Calculated properties

formula & case & functional & remark & ⁶⁷Zn C_Q [MHz] \\
\hline
non-crystalline InGaZnO4 formed by cooling at 270 kelvin per picosecond & Zn atom (bonded to 4 O at 1.87 to 2.09 Å), defect-free, quenched sample 4 & r2SCAN with semicore states & such values missed their lab check; a learned potential made the glass & 36.3 \\